Compound  Symmetry  Functional  Atomic volume [Å³/atom]
Mn$_2$Ru intermetallic  Fd$\bar{3}$m  r²SCAN  13.2
RbCuTiSe$_2$S  Cmcm  r²SCAN  22.8
Y8IrCu2  C2/m  r²SCAN  25.9
AuBi intermetallic  P6$_3$/mmc  r2SCAN+rVV10  25.2
Sc$_3$Zn$_4$Ga$_2$ intermetallic  C2/m  r²SCAN  17.2
BaNi$_2$In$_2$ intermetallic  C2/m  r²SCAN  22.8
C26H32N6NiO8  P-1  r2SCAN+rVV10  8.6
silver copper gold oxide Ag$_2$CuAuO$_4$  Immm  r2SCAN+rVV10  13.9